First-principles data

Q: What does r2SCAN give for the (11-20) surface of RhCu2Al3 (space group P-3m1) (4.2 Å film)?
A: The mean distance to the nearest neighbour is 2.530 Å, the distance between the film's outermost nuclei is 2.224 Å and the shortest distance between two atoms is 2.502 Å.

Task: estimate the r2SCAN result for Hf2IrPd(001) surface (space group C2/m, No. 12) (13.3 Å film).
Answer: mean distance to the nearest neighbour 2.701 Å, distance between the film's outermost nuclei 12.75 Å and shortest distance between two atoms 2.626 Å

Q: What does r2SCAN give for the (001) surface of IrIn2O6 (space group Pnnm) (8.7 Å film)?
A: The mean distance to the nearest neighbour is 1.957 Å, the distance between the film's outermost nuclei is 7.135 Å and the shortest distance between two atoms is 1.870 Å.

Task: estimate the r2SCAN result for the (10-10) surface of Sr2Mg6Zn3 (space group P-62m) (7.4 Å film).
Answer: mean distance to the nearest neighbour 2.858 Å, distance between the film's outermost nuclei 5.368 Å and shortest distance between two atoms 2.679 Å

Q: What does r2SCAN give for Pt5Ni4Cu(110) surface (space group P4/mmm, No. 123) (5.7 Å film)?
A: The mean distance to the nearest neighbour is 2.578 Å, the distance between the film's outermost nuclei is 3.784 Å and the shortest distance between two atoms is 2.552 Å.

Q: What does r2SCAN give for the (11-20) surface of Ta3Ru4Al (space group R-3m) (10.9 Å film)?
A: The mean distance to the nearest neighbour is 2.602 Å, the distance between the film's outermost nuclei is 9.057 Å and the shortest distance between two atoms is 2.500 Å.

Q: What does r2SCAN give for Sr2PdGa10(101) surface (space group I4/mmm, No. 139) (4.3 Å film)?
A: The mean distance to the nearest neighbour is 2.639 Å, the distance between the film's outermost nuclei is 3.465 Å and the shortest distance between two atoms is 2.510 Å.

Task: estimate the r2SCAN result for face-centered cubic rhodium metal(001) surface (17.0 Å film).
Answer: mean distance to the nearest neighbour 2.662 Å, distance between the film's outermost nuclei 15.05 Å and shortest distance between two atoms 2.631 Å

Q: What does r2SCAN give for the (100) surface of FeCoPtNi (space group I-4m2) (3.7 Å film)?
A: The mean distance to the nearest neighbour is 2.462 Å, the distance between the film's outermost nuclei is 1.805 Å and the shortest distance between two atoms is 2.448 Å.

Task: estimate the r2SCAN result for Ta2Mo3(110) surface (space group P4/mmm, No. 123) (6.7 Å film).
Answer: mean distance to the nearest neighbour 2.712 Å, distance between the film's outermost nuclei 4.539 Å and shortest distance between two atoms 2.622 Å

Q: What does r2SCAN give for the (11-20) surface of MgScS2 (space group R-3m) (9.0 Å film)?
A: The mean distance to the nearest neighbour is 2.529 Å, the distance between the film's outermost nuclei is 7.332 Å and the shortest distance between two atoms is 2.487 Å.

Q: What does PBEsol give for U2BiN2(101) surface (space group I4/mmm, No. 139) (11.0 Å film)?
A: The mean distance to the nearest neighbour is 2.376 Å, the distance between the film's outermost nuclei is 9.457 Å and the shortest distance between two atoms is 2.100 Å.

Q: What does r2SCAN give for WRh5(10-10) surface (space group P-62m, No. 189) (8.1 Å film)?
A: The mean distance to the nearest neighbour is 2.616 Å, the distance between the film's outermost nuclei is 6.699 Å and the shortest distance between two atoms is 2.589 Å.

Task: estimate the HSE06 result for the (100) surface of ZrS2 (space group P21/m) (19.2 Å film).
Answer: mean distance to the nearest neighbour 2.553 Å, distance between the film's outermost nuclei 17.28 Å and shortest distance between two atoms 2.481 Å

Task: estimate the r2SCAN result for WNi3(0001) surface (space group P6_3/mmc, No. 194) (6.3 Å film).
Answer: mean distance to the nearest neighbour 2.511 Å, distance between the film's outermost nuclei 4.138 Å and shortest distance between two atoms 2.502 Å

Q: What does r2SCAN give for the (010) surface of In3P2As (space group Cc) (6.3 Å film)?
A: The mean distance to the nearest neighbour is 2.553 Å, the distance between the film's outermost nuclei is 4.824 Å and the shortest distance between two atoms is 2.515 Å.

Q: What does r2SCAN give for the (11-20) surface of V3Mo2 (space group R-3m) (4.2 Å film)?
A: The mean distance to the nearest neighbour is 2.417 Å, the distance between the film's outermost nuclei is 2.005 Å and the shortest distance between two atoms is 2.410 Å.

Task: estimate the r2SCAN+rVV10 result for a 2D form of TlCdF2Br (space group P4mm, No. 99) (1 layer).
Answer: mean distance to the nearest neighbour 2.389 Å, height between the outermost atoms 5.128 Å and lattice constant a 3.991 Å

Task: estimate the PBEsol result for a (100) film of LaCoNiP2 (about 8 Å thick, with Y for the outermost La).
Answer: mean distance to the nearest neighbour 2.337 Å, height between the outermost atoms 5.955 Å and distance from a replaced site to the nearest atom of the rest of the film 2.922 Å

Q: What does HSE06 give for the (100) surface of BaCaZnP2 (space group Cmc21) (6.3 Å film)?
A: The mean distance to the nearest neighbour is 2.601 Å, the distance between the film's outermost nuclei is 4.498 Å and the shortest distance between two atoms is 2.322 Å.

Q: What does HSE06 give for the (010) surface of Rb2SrSn2Se4 (space group C2/m) (8.4 Å film)?
A: The mean distance to the nearest neighbour is 2.764 Å, the distance between the film's outermost nuclei is 7.991 Å and the shortest distance between two atoms is 2.525 Å.

Task: estimate the r2SCAN result for ScPd5Zn4(101) surface (space group P4/mmm, No. 123) (9.3 Å film).
Answer: mean distance to the nearest neighbour 2.581 Å, distance between the film's outermost nuclei 8.603 Å and shortest distance between two atoms 2.501 Å

Q: What does r2SCAN give for Ca2Zn3Ge(010) surface (space group Pmc2_1, No. 26) (7.7 Å film)?
A: The mean distance to the nearest neighbour is 2.713 Å, the distance between the film's outermost nuclei is 6.819 Å and the shortest distance between two atoms is 2.500 Å.

Task: estimate the r2SCAN result for Zr2S3(11-20) surface (space group R-3, No. 148) (12.3 Å film).
Answer: mean distance to the nearest neighbour 2.523 Å, distance between the film's outermost nuclei 12.26 Å and shortest distance between two atoms 2.443 Å

Task: estimate the r2SCAN result for the (11-20) surface of Sr2CuSi (space group R3m) (6.2 Å film).
Answer: mean distance to the nearest neighbour 2.700 Å, distance between the film's outermost nuclei 4.365 Å and shortest distance between two atoms 2.298 Å

Task: estimate the HSE06 result for Cs2ScAgF6(110) surface (space group Fm-3m, No. 225) (12.6 Å film).
Answer: mean distance to the nearest neighbour 2.261 Å, distance between the film's outermost nuclei 12.05 Å and shortest distance between two atoms 1.946 Å

Task: estimate the r2SCAN result for the (111) surface of Sr (space group Im-3m) (5.4 Å film).
Answer: mean distance to the nearest neighbour 3.897 Å, distance between the film's outermost nuclei 3.866 Å and shortest distance between two atoms 3.866 Å

Q: What does PBEsol give for a (001) film of CaRuO3 (about 8 Å thick, with Se for the outermost O)?
A: The mean distance to the nearest neighbour is 2.075 Å, the height between the outermost atoms is 9.256 Å and the distance from a replaced site to the nearest atom of the rest of the film is 2.341 Å.

Q: What does HSE06 give for ordered In2S1.5Se1.5(100) surface (space group C2, No. 5) (19.6 Å film)?
A: The mean distance to the nearest neighbour is 2.561 Å, the distance between the film's outermost nuclei is 18.06 Å and the shortest distance between two atoms is 2.476 Å.

Task: estimate the r2SCAN result for the (11-20) surface of Ta3Cu2Al3 (space group P3m1) (4.4 Å film).
Answer: mean distance to the nearest neighbour 2.533 Å, distance between the film's outermost nuclei 2.461 Å and shortest distance between two atoms 2.464 Å

Task: estimate the PBEsol result for a (100) slab of Fe2RhAu (about 8 Å thick ({110} on the underlying tetragonal axes), with Ni for the outermost Au).
Answer: mean distance to the nearest neighbour 2.493 Å, height between the outermost atoms 5.622 Å and distance from a replaced site to the nearest atom of the rest of the film 2.444 Å

Q: What does PBEsol give for HoAu2Si2(100) surface (space group I4/mmm, No. 139) (8.5 Å film)?
A: The mean distance to the nearest neighbour is 2.549 Å, the distance between the film's outermost nuclei is 6.638 Å and the shortest distance between two atoms is 2.318 Å.